a Ga vacancy containing 3 extra H near the interface of an amorphous SiO$_2$ film on amorphous InGaZnO$_4$ (2.6 Å deep in a-InGaZnO$_4$, measured from interface 1) was studied in HSE06 (remark: one site in one model; the defect moves or rebonds away from this site; includes a wider rearrangement of the stack; an unsure charge correction; the passivant doesn't stay bonded at the defect; not checked against measurements), where its binding energy (positive if bound) relative to 3 separate atoms of interstitial H 6.0 Å into the amorphous InGaZnO4 (Fermi level at the VBM of amorphous InGaZnO4) equals -0.92 eV.